First-principles data

Crystal & Symmetry & System & experiment & Theory & Remark & Result \\
\hline
ordered Hf$_{0.25}$Ti$_{1.75}$N & Amm2 & C dopant on a N site (C$_\text{N}$) (site 1 of 3), 1-in-8 replacement & - & r2SCAN & - & lattice constant a 6.134 Å; lattice constant b 7.000 Å; lattice constant c 7.139 Å; mean distance from the doped site to its 6 nearest neighbours 2.109 Å; change in volume per atom 0.756 % \\
Fe (iron) & Fm-3m & (001)-oriented surface, 3.4 Å thin film & - & PBEsol & doubtful & mean distance to the nearest neighbour 2.267 Å; distance between the film's outermost nuclei 1.487 Å; shortest distance between two atoms 2.267 Å \\
ordered PtSe$_{0.25}$S$_{1.75}$ & - & neutral vacant Pt site (Va$_\text{Pt}$) (next to 6 S) in a sheet, 36 atoms/cell & - & BLYP & - & theoretical widest gap near the Fermi level 1.018 eV; theoretical gap between filled and empty levels 0.219 eV \\
Ag$_2$NbAsO$_6$ & R32 & - & - & r2SCAN & - & volume 14 Å³ per atom \\
Zr$_2$NbN$_3$(010) surface & Immm & 4.5 Å thin film & - & PBE & - & mean distance to the nearest neighbour 2.223 Å; distance between the film's outermost nuclei 2.682 Å; shortest distance between two atoms 2.222 Å \\
diamond-cubic Ge & Fd-3m & - & bulk modulus = 75 GPa (diamond, single crystal, adiabatic) & GFN1-xTB (tight binding) & - & bulk modulus 70 GPa \\
Ca$_2$MgCdN$_2$I$_2$ & Cmm2 & neutral Mg-on-Cd antisite (Mg$_\text{Cd}$), 32 atoms/cell & - & HSE06@PBE & - & theoretical widest gap near the Fermi level 1.625 eV; theoretical gap between filled and empty levels 1.625 eV \\
NbSi$_2$C$_3$ & I-4m2 & Ta dopant on a Nb site (Ta$_\text{Nb}$), 1-in-5 replacement & - & PBE & - & density of states within about 0.4 eV of the Fermi level 0.370 states/eV per atom \\
Zr$_2$GeSiO$_8$ & I-4 & Ta dopant on a Zr site (Ta$_\text{Zr}$) (site 2 of 2), 1-in-4 replacement & - & r2SCAN & doubtful: it includes the strain energy of another functional's geometry & substitution energy 3.6 eV \\
GeSi$_2$C$_2$Sn & P3m1 & - & - & PBEsol & - & density of states within about 0.4 eV of the Fermi level 0.126 states/eV per atom \\
Sn$_2$GeSeTe$_2$(11-20) surface & P3m1 & 4.3 Å thin film & - & PBEsol & - & ionization potential 4.8 eV \\
HfZrCN & P3m1 & - & - & optB88-vdW & - & density of states within about 0.4 eV of the Fermi level 0.313 states/eV per atom \\